ordered Mo0.75W0.25Se3 in P4, No. 75 / PBE+D3(BJ) / heat of formation: -0.10 eV atom⁻¹
Ga3NPAs in P3m1, No. 156, selenium incorporated on the phosphorus sublattice (Se_P), sublattice concentration 1/4 / AM05 (remark: doubtful: it includes the strain energy of another functional's geometry) / substitutional energy: -0.13 eV
TiPt8 in I4/mmm, No. 139, neutral titanium-on-platinum antisite defect (Ti_Pt) (next to 11 Pt and 1 Ti), 27-atom supercell / DFT-PBE / D(E) averaged from about 0.4 eV below to about 0.4 eV above E_F: 0.758 states/eV per atom
WGeSi, (010) film, about 8 Å thick ({001} on the underlying tetragonal axes) / DFT (LDA) / work function: 4.51 eV
MnFe in Pm-3m, No. 221, (110) surface plane, 9.7 Å thick film / MACE-MPA-0 (machine-learned potential) / E_surf: 2.46 J/m²
WMoS3Se in Cm, No. 8 / GFN1-xTB (tight binding) (remark: doubtful: it relaxed to a cell whose proportions differ from the given one's by over 8%) / calculated maximum gap around the Fermi energy: 1.060 eV / calculated highest occupied to lowest unoccupied eigenvalue gap: 1.060 eV
CdSb in Pbca, (100) surface, 12.8 Å film / PET-MAD-S 1.6 (machine-learned potential) / E_surf: 0.40 J/m²
CaCuP in P63/mmc, No. 194 / optB86b-vdW (remark: doubtful) / D(E) averaged from about 0.2 eV below to about 0.2 eV above E_F: 0.093 states/eV per atom
FeCo2Pt3 in P4/mmm, No. 123, (110) surface plane, 7.5 Å thick film / DFT-PBEsol / D(E) averaged from about 0.2 eV below to about 0.2 eV above E_F: 1.252 states/eV per atom / DOS spin polarization near E_F: -59.34 % / maximum local spin moment: 3.069 Bohr magnetons
SnGe2 in P-3m1 / DFT-PBEsol / cell volume per atom: 26.7 A^3/atom
GaAl2B5N8 in Pm, No. 6 / PET-OMAD-S (machine-learned potential) / Θ_D (elastic): 1109 K
ordered Sn0.375Si0.625 in P-43m, No. 215, neutral silicon monovacancy (V_Si) (next to 1 Si and 3 Sn), 32-atom simulation cell, Sn-rich chemical potentials / DFT-PBEsol / E_f: 2.14 eV